Computed values

rVV10 run on Mo3TaSe8 in #8 finished: theoretical band-gap energy = 0.00 eV
rSCAN run on SnO2 in #155 finished: theoretical band-gap energy = 2.63 eV [lab value: SnO2 (rutile, P42/mnm): band gap 3.7 eV (0 K)]
MS2 run on Pt4CoRu2Ge2Si2 in #156 finished: theoretical band-gap energy = 0.00 eV
revPBE run on InAl3As4 in #215 finished: theoretical band-gap energy = 1.23 eV